DFT results

According to BEEF-vdW, Hg substituting for Al in Pt2CuAl (P4/mmm) (1 in 8) has an electronic DOS in a window of about ±0.4 eV centered on the Fermi energy of 0.248 states/eV per atom.
At the HSE12s level, a neutral W vacancy (site 1 of 2) in VW3Cr2B4 (C2) (30-atom cell) shows an electronic DOS in a window of about ±0.4 eV centered on the Fermi energy of 0.277 states/eV per atom.
At the DFT (r2SCAN) level, a neutral Sn vacancy in Cd2SnGeAs4 (I-42m) (32-atom cell) shows an electronic DOS in a window of about ±0.4 eV centered on the Fermi energy of 0.363 states/eV per atom.
At the r²SCAN+D3(BJ) level, Cl_{S} (next to 2 Hf and 1 Zr) in HfZr2S3Te3 (P1, no. 1) (1 in every 12 substituted) shows an electronic DOS in a window of about ±0.4 eV centered on the Fermi energy of 0.240 states/eV per atom.
At the hybrid DFT (HSE06) level, neutral Au_{Y} in YAuBi2 (P4/mmm, no. 123) (supercell size: 32 atoms) shows an electronic DOS in a window of about ±0.4 eV centered on the Fermi energy of 0.427 states/eV per atom.
According to DFT (PBEsol), Rh4InSe8 (I-4m2, no. 119) has an electronic DOS in a window of about ±0.4 eV centered on the Fermi energy of 0.552 states/eV per atom.
According to MS1, a neutral Sn vacancy (site 2 of 3) in Ni2InSn (Pmm2) (24-atom cell) has an electronic DOS in a window of about ±0.4 eV centered on the Fermi energy of 0.492 states/eV per atom.
According to r²SCAN+D3(BJ), Ti3Nb2CN4 (I4mm) has an electronic DOS in a window of about ±0.4 eV centered on the Fermi energy of 0.383 states/eV per atom.
According to hybrid DFT (HSE06), a neutral Ag-on-In antisite in AgInGa2 (P4/mmm) (32-atom cell) has an electronic DOS in a window of about ±0.4 eV centered on the Fermi energy of 0.339 states/eV per atom.
According to MS1, La2Ni3AuAs4 (P-4m2, no. 115) has an electronic DOS in a window of about ±0.4 eV centered on the Fermi energy of 0.430 states/eV per atom.
According to r²SCAN-L, Pt3S4 (Pm-3n, no. 223) has an electronic DOS in a window of about ±0.4 eV centered on the Fermi energy of 1.131 states/eV per atom.
At the HISS level, a neutral Ca vacancy (next to 5 Al and 2 Si) in Ca4Al3Si (Pmm2) (32-atom cell) shows an electronic DOS in a window of about ±0.4 eV centered on the Fermi energy of 0.437 states/eV per atom.